First-principles data

r2SCANh gives CuMg₁₄BS₁₆ [#121] a net spin moment of 0.00 μB per atom.
r²SCAN gives W2ReSi [P4/nmm] a net spin moment of 0.00 μB per atom.
r²SCAN gives Be₃₁InAsTe₃₁ [#8] a net spin moment of 0.00 μB per atom.
r²SCAN predicts that Ca2LaMn2O7 [Cmc21] (remark: the magnetic order is undecided) has a net spin moment of 0.00 μB per atom.
r²SCAN predicts that KAlO(TeO₃) [#36] has a net spin moment of 0.00 μB per atom.
r²SCAN predicts that ScHf₂N₃ [#164] has a net spin moment of 0.00 μB per atom.
r²SCAN gives Y₅Pd₁₄ [#12] a net spin moment of 0.00 μB per atom.
r²SCAN predicts that Ir₃Sn₂Bi₂ [#164] has a net spin moment of 0.00 μB per atom.